r²SCAN gives cubic LuPt₃O₄ (space group Pm3̄n) (nonmagnetic calculation) a shear elastic modulus of 12.5 GPa and an E of 36.9 GPa. GGA-PBE predicts that rhombohedral CrBO₃ (space group R3̄c) has a shear elastic modulus of 111.4 GPa and an E of 280 GPa. PBE force theorem predicts that monoclinic KTlCr₂Se₄ (space group P2/m) (transition: Curie) has a Curie–Weiss temperature from the magnetic force theorem of 231 K, a spin-wave bandwidth (magnetic force theorem) of 62 meV and a spin-wave stiffness constant (magnetic force theorem) of 109 meV Å². r²SCAN+U gives CdFeF6 (space group P-1) a max. atomic moment of 3.36 Bohr magnetons, a net magnetization of 0.43 T and an energy change from FM to the most stable non-FM ordering of 4 meV per magnetic atom. r²SCAN predicts that tetragonal FeRh₈ (space group I4/mmm) has a crystal density of 11.92 g/cm³, a formation energy with respect to competing phases of 34 meV atom⁻¹, an energy of cohesion of 5.38 eV per atom and a density of states at the Fermi energy of 1.24 per eV per atom. r²SCAN gives hexagonal NiB (space group P6₃/mmc) a net magnetic moment μ of 0.00 μB/atom. HSE predicts that cubic Ag₄BeF₄ (space group F4̄3m) has a formation energy of -1.55 eV per atom. r²SCAN predicts that monoclinic BaSrCaAs₂ (space group P2₁/m) has a formation energy of -1.38 eV per atom. r²SCAN+rVV10 gives rhombohedral HgMnF₆ (space group R3̄) a bulk modulus B of 41 GPa. r²SCAN gives LiRu4ZnP4 (space group Cmmm) a crystal density of 6.87 g/cm³, an energy of cohesion of 4.77 eV per atom and a density of states at the Fermi energy of 0.528 per eV per atom. HSEsol gives orthorhombic Cs₂Pt₃S₄ (space group Fmmm) a calculated energy band gap of 2.62 eV. r²SCAN predicts that hexagonal BN (space group P6₃mc) has a crystal density of 1.83 g/cm³ and an energy of cohesion of 6.64 eV per atom. In the lab, BN (phase not stated) shows a density of 2.2 g/cm³ (vapour-deposited, anisotropic). In the lab, BN (zincblende, F-43m) shows a cohesive energy of 6.8 eV per atom.